Simulation summary

Calculations on amorphous Hf0.58Ti0.34Sr0.08O1.92 with r2SCAN with HSE06's shift (remark: a learned potential made the glass) yield a calculated Tauc gap of 4.43 eV and a refractive index at 633 nm of 2.153.
With r2SCAN with HSE06's shift, we obtain for amorphous Si76Sr24 oxynitride with 55% N (remark: a learned potential made the glass) a calculated Tauc gap of 4.69 eV and a refractive index at 633 nm of 1.807.
With r2SCAN with HSE06's shift, we obtain for amorphous Hf0.58Si0.25Al0.11Ti0.06O1.94 (remark: a learned potential made the glass) a calculated Tauc gap of 4.63 eV and a refractive index at 633 nm of 1.892.
Calculations on amorphous silicon boron aluminum oxynitride (Si0.8B0.11Al0.09O0.93N0.646) with r2SCAN with HSE06's shift (remark: a learned potential made the glass) yield a calculated Tauc gap of 5.14 eV and a refractive index at 633 nm of 1.700.
Calculations on amorphous Hf0.56Ta0.3Si0.14O2.15 with r2SCAN with HSE06's shift (remark: a learned potential made the glass) yield a calculated Tauc gap of 5.09 eV and a refractive index at 633 nm of 2.025.
With r2SCAN with HSE06's shift, we obtain for amorphous Al0.85Hf0.15Ox (remark: a learned potential made the glass) a calculated Tauc gap of 5.97 eV and a refractive index at 633 nm of 1.770.
Calculations on amorphous silicon aluminum oxynitride (Si0.74Al0.26O0.994N0.584) with r2SCAN with HSE06's shift (remark: a learned potential made the glass) yield a calculated Tauc gap of 5.43 eV and a refractive index at 633 nm of 1.751.
Calculations on amorphous Sn0.43In0.36Ge0.21O1.82 with r2SCAN with HSE06's shift (remark: a learned potential made the glass) yield a calculated Tauc gap of 2.30 eV and a refractive index at 633 nm of 2.042.
With r2SCAN with HSE06's shift, we obtain for amorphous Al62Si38 oxide (remark: a learned potential made the glass) a calculated Tauc gap of 6.16 eV and a refractive index at 633 nm of 1.584.
With r2SCAN with HSE06's shift, we obtain for amorphous aluminum hafnium oxynitride (Al0.7Hf0.3O0.825N0.55) (remark: a learned potential made the glass) a calculated Tauc gap of 4.04 eV and a refractive index at 633 nm of 2.036.
With r2SCAN with HSE06's shift, we obtain for amorphous Te0.57Ge0.24In0.19 (remark: a learned potential made the glass; this method failed a lab check: Tauc gap, between like materials) a calculated Tauc gap of 0.508 eV.
With r2SCAN with HSE06's shift, we obtain for amorphous Se0.51Si0.24Ge0.15S0.1 (remark: a learned potential made the glass; this method failed a lab check: Tauc gap, between like materials) a calculated Tauc gap of 1.98 eV.